First-principles data

Within r2SCAN+U, A-site-ordered perovskite Cu3GdMn4O12 is found to have a highest NQR transition frequency for O of 1.34 MHz.
Mg7Pt4Sr3 (C2/m) was studied in r2SCAN, where its strontium 4d density of states at the Fermi energy per eV per strontium atom equals 0.54 and its platinum 5d density of states at the Fermi energy per eV per platinum atom equals 0.15.
Br (Cmce) was studied in HSE06, where its computed direct band gap equals 2.57 eV and its computed band gap including spin-orbit coupling equals 2.48 eV.
Within r2SCAN+rVV10 shifted to the HSE06 gap, C17H16OS (P-1) is found to have a photon energy at which the direct absorption coefficient reaches 1 μm⁻¹ of 4.52 eV, a computed absorption onset energy minus bandgap of 0.10 eV, a photon energy at which the direct absorption coefficient reaches 10 μm⁻¹ of 5.25 eV, an α at 589 nm (direct transitions only) of 0.00 per μm and an ideal solar cell efficiency for a 0.5 μm thick absorber with direct absorption only of 0.0 %.